Calculated properties

According to vdW-DF-cx, trigonal CoCu2Al3 (P3m1) has a calculated band gap of 0.00 eV.